Formula & Symmetry & System & Functional & Remark & Result \\
\hline
Ni3S2 & R32, rhombohedral & (0001) facet, d_slab = 7.1 Å & RPBE & - & density of states within about 0.2 eV of the Fermi level 1.143 states/eV per atom \\
AlSbSe3 & P3m1, trigonal & Ti substitutional on Sb (TiSb), 14.3% Ti doping & PBE+D3(BJ) & doubtful & net spin moment of the cell 0.998 μB; largest spin moment on one atom 0.738 μB \\
Ge2Sc3SbSe4Te4 & C222 & - & GGA-PBE & - & volume 27.7 Å³ per atom \\
SnSiO4 & C2221 & (110) surface, 10.2 Å film & GGA-PBEsol & - & electron affinity 5.89 eV \\
Si4Ge3C & P-43m & - & GGA-PBEsol & - & bulk modulus 100 GPa \\
Ge4SiSn & P3m1, trigonal & (11-20) facet, 8.3 Å layer with hydrogen surface passivation & HSE & - & electron affinity 3.39 eV \\
WMo & Cmme & neutral Mo vacancy, under -1.6% of biaxial strain in the (001) plane ({110} on the underlying cubic axes), 36-atom cell, W-rich & MACE-MPA-0 (machine-learned potential) & - & defect formation energy 2.90 eV \\
Zn3SeTe2 & P3m1 & (11-20) surface, 6.3 Å film & RPBE & - & ionization potential 5.22 eV \\
CuGaSSe & Cc & (010) surface, 7.7 Å film & GGA-PBEsol & - & ionization potential 5.27 eV \\
ε-GaTe & P-6m2, hexagonal & freestanding sheet, 3 ML & rev-vdW-DF2 & - & electron affinity 4.32 eV \\
NbP2V & Imm2, orthorhombic & (010) facet, d_slab = 8.2 Å & GGA-PBE & - & work function 4.69 eV \\
NbO5Ta & P2_1/m, monoclinic & neutral Ta vacancy defect (VTa), 28-atom supercell, referenced to the pure elements & r²SCAN & doubtful: it includes the strain energy of another functional's geometry & defect formation energy 14.58 eV \\